cubic CdLu$_3$N [Pm$\bar{3}$m] by MACE-MPA-0 (machine-learned potential) → Hill-averaged shear modulus G$_H$ 54.27 GPa, polycrystalline Young's modulus (Hill) 135.9 GPa, C$_{11}$ 150.2 GPa, C$_{12}$ 61.68 GPa, C$_{44}$ 62.18 GPa, Hill-averaged Poisson ratio 0.252
In2Al5P3Sb4 [R3m] by SevenNet-0 (machine-learned potential) → Hill-averaged shear modulus G$_H$ 19.46 GPa, polycrystalline Young's modulus (Hill) 51.95 GPa, C$_{11}$ 82.50 GPa, C$_{12}$ 38.58 GPa, C$_{13}$ 35.89 GPa, C$_{33}$ 86.14 GPa